First-principles data

1. reduced-density amorphous InGaZnO4 (ρ = 4.75 g cm⁻³), O atom (bonded to 2 Ga and 1 Zn; 3.13 Å from the defect) at an O vacancy (charge +2; the missing O was bonded to 1 In, 1 Ga and 1 Zn; nearest metals In at 2.3 Å, Zn at 2.4 Å, Ga at 2.7 Å, Zn at 2.9 Å and Zn at 3.5 Å): LAK on r2SCAN geometries (remark: such values missed their lab check; a learned potential made the glass; includes a lasting rearrangement of the glass) ¹⁷O quadrupole coupling constant (C_Q) 3.85 MHz